Task: estimate the PBEsol+SOC result for monoclinic NpSi₂ in C2/c (+3% biaxial strain in the (010) plane).
Answer: DOS within ~0.4 eV of E_F 1.652 states/eV per atom, largest single-site spin moment (m_max) 3.066 μB and maximum absolute site-resolved orbital moment m_orb 2.853 μB

Q: What does LDA give for trigonal Al₂B₂P₃N in P3m1?
A: The calculated band-gap energy is 0.0 eV.

Q: What does TM give for monoclinic SnGeAs₄Te₈ in C2/m (remark: doubtful: it includes the strain energy of another functional's geometry)?
A: The formation enthalpy is 0.0 eV per atom.

Task: estimate the r2SCAN result for cubic Sr₆SnO₈ in Fm-3m.
Answer: electron band mass 0.39 m_e

Q: What does PBEsol give for Be2Cd3SSe4 in I-4m2 (+1.5% biaxial strain in the (001) plane)?
A: The mean atomic volume is 23 A^3/atom.

Task: estimate the HSE06+D3 result for HfPt2SSe5 in Cm.
Answer: calculated band-gap energy 1.2 eV

Q: What does r2SCAN give for Zn2Si2SbPAs2 in C2?
A: The formation enthalpy is -0.2 eV per atom.

Task: estimate the MS-PBEl result for orthorhombic Ir₆LiAl₅ in Cmmm (+1.5% uniaxial strain along [001]).
Answer: DOS within ~0.4 eV of E_F 0.205 states/eV per atom

Task: estimate the HSE12s result for monoclinic MgCd₅Se₃Te₃ in Pm.
Answer: calculated min. direct gap 1.383 eV

Q: What does PET-OMat-S (machine-learned potential) give for TiWAlC in P-3m1?
A: The stiffness matrix element C44 is 117.9 GPa, the Poisson's ratio from the Hill-averaged bulk and shear moduli is 0.221, the longitudinal sound velocity v_l (polycrystalline) is 6.099 km s⁻¹, the speed of sound (shear waves, polycrystal) is 3.650 km s⁻¹ and the Debye temperature from elastic wave velocities is 502.0 K.

Task: estimate the SevenNet-0 (machine-learned potential) result for cubic Pt₃Cd₇ in Im-3m.
Answer: K_0 71 GPa

Task: estimate the PBEsol result for CrAg5P in P4/mmm (on the lattice of CrPd5P) (remark: doubtful).
Answer: E_MCA (positive: easy axis, negative: easy plane) -0.017 meV per atom and magnetocrystalline anisotropy energy density (positive for an easy axis) -0.183 MJ/m³

Q: What does MACE-MPA-0 (machine-learned potential) give for orthorhombic In₂GaAlSb₄ in Amm2?
A: The Debye temperature from elastic wave velocities is 208.5 K.

Task: estimate the LDA result for trigonal HgAsN in P3m1.
Answer: calculated band-gap energy 0.0 eV

Q: What does HSE12s give for trigonal Ge₂Ga₂Se₅ in P-3m1?
A: The DOS within ~0.2 eV of E_F is 0.086 states/eV per atom.

Task: estimate the PBEsol result for ZnAl4As4S in R3m.
Answer: stiffness matrix element C13 38.45 GPa, stiffness matrix element C33 139.4 GPa, stiffness matrix element C44 33.64 GPa, Poisson's ratio from the Hill-averaged bulk and shear moduli 0.274, longitudinal sound velocity v_l (polycrystalline) 5.694 km s⁻¹ and speed of sound (shear waves, polycrystal) 3.179 km s⁻¹